## fcc cobalt, substitutional Si, 1 in 27
HSE06 results
DOS within ~0.4 eV of E$_F$: 0.366 states/eV per atom
spin polarisation near the Fermi level: -49.86 %
largest atomic spin magnetic moment: 1.932 μB

## NiK$_2$Cl$_4$(100) surface in I4/mmm, no. 139, 11.8 Å film
r²SCAN results
largest atomic spin magnetic moment: 1.675 μB

## BiY$_2$O$_2$ in I4/mmm, no. 139, Hf-for-Bi substitution, 1 in 5
HSE06 results
ΔE$_{sub}$: 2.72 eV

## In$_2$Ni(010) surface in Fddd, no. 70, 9.4 Å film
BEEF-vdW results
work function: 4.28 eV